Simulation summary

* Pca2_1 ZrO₂ (111) slab in vacuum (8 cation layers), polar axis c, in-plane lattice relaxed, with areas as cut, bare: PBEsol on r2SCAN+rVV10 geometries (remark: not checked against measurements; includes the effect of the field from its faces' net charge) slab energy in excess of the bulk crystal divided by the total area of both surfaces 1.353 J/m², total energy relative to the bulk m-phase (P21/c) 293.9 meV per cation
* substrate-free Hf₀.₅Zr₀.₅O₂ film 6 cation layers thick, cut parallel to the (001) plane of the tetragonal P42/nmc crystal, indexed on a 3.6 × 3.6 × 5.2 Å cell, Hf and Zr in alternate planes, with 4 H2O taken up on each face per 26 Å² cell: r2SCAN on r2SCAN+rVV10 geometries (remark: not checked against measurements; the film left that phase as it relaxed, and what it became depends on the search) surface excess energy per unit area relative to the parent crystal and gaseous H₂O at 0 K, averaged over both sides -1.154 J/m², E − E_ref (ref.: bulk monoclinic P21/c with isolated H₂O at 0 K) -194.0 meV per cation
* Pca2_1 HfO₂ (011) slab in vacuum (8 cation layers), polar axis c, with 1 × (O²⁻ added on the positive face and O²⁻ taken off on the negative face) per 37 Å² cell: PBEsol on r2SCAN+rVV10 geometries (remark: not checked against measurements; includes the effect of the field from its faces' net charge; it may have no barrier to the lower form; only metastable) slab energy in excess of the bulk crystal divided by the total area of both surfaces 1.767 J/m², total energy relative to the bulk m-phase (P21/c) 572.1 meV per cation